First-principles data

When interstitial Si in β-Si3N4 (P63/m) (charge +3, spin 1/2, about Cs symmetry, nucleus: N with 4 Si at 1.77 to 1.93 Å, 1.93 Å from the atom with the most spin, mean of 2 alike) is calculated with r²SCAN on HSE06 geometries, the e²Qq/h (¹⁴N) is 0.73 MHz and the site spin magnetisation (Voronoi-cell integration) is 0.022 electrons.

When As on N's site in wurtzite GaN (P63mc) (charge +1, spin 1/2, about C1 symmetry, nucleus: N with 4 Ga at 1.93 to 1.97 Å, 3.2 Å from the atom with the most spin) is calculated with HSE06 (remark: the sign means little, as η is near 1), the e²Qq/h (¹⁴N) is -0.38 MHz and the quadrupole asymmetry parameter is 0.99.

We ran r²SCAN on HSE06 geometries on a Si atom occupying a N lattice site in AlN (charge +2, spin 3/2, about C3v symmetry, nucleus: N with 4 Al at 1.84 to 1.91 Å, 3.17 Å from the atom with the most spin, mean of 6 alike) and found that its e²Qq/h (¹⁴N) is 0.23 MHz and its site spin magnetisation (Voronoi-cell integration) is 0.069 electrons.